## Au5Al(10-10) surface (P-62m), 4.3 Å film
MACE-MPA-0 (machine-learned potential) results
γ_surf: 0.84 J m-2

## Ca5Pd4Ag(110) surface (P4/mmm), 5.0 Å film
r²SCAN results
γ_surf: 0.71 J m-2

## LaZrSi(100) surface (P4/nmm), 10.6 Å film
PBEsol results
γ_surf: 1.37 J m-2

## ZrIrCoZn(110) surface (F-43m), 6.5 Å film
MS-PBEl results
remark: doubtful: it includes the strain energy of another functional's geometry
γ_surf: 2.15 J m-2